DFT results

formula & space group & case & theory & remark & highest-frequency Γ mode without LO–TO splitting [cm⁻¹] \\
\hline
PbSi3C3Sn & Pm & - & r²SCAN & without LO-TO splitting & 872 \\
SrSn3O4 & P-62c & - & MACE-MPA-0 (machine-learned potential) & without LO-TO splitting & 551 \\
TiIr & Cmmm, no. 65 & ε$_{biax}$ = +1.5% in the (001) plane, all other strains zero & HSE & without LO-TO splitting & 307 \\
Zr2TaNbGe2 & Immm & - & PET-OMat-S (machine-learned potential) & without LO-TO splitting & 264 \\
TiAl & Pm-3m & on the lattice of FeAl & HSE & without LO-TO splitting & 501 \\
SrYCuS3 & Cmcm & - & GGA-PBEsol & without LO-TO splitting & 304 \\
NaCl-type MgSe & - & +5.4% shear, axes [110] and [001] & GGA-PBEsol & without LO-TO splitting & 191 \\
BaSr$_{3}$Pd & I4mm, no. 107 & - & PET-OMat-S (machine-learned potential) & without LO-TO splitting & 124 \\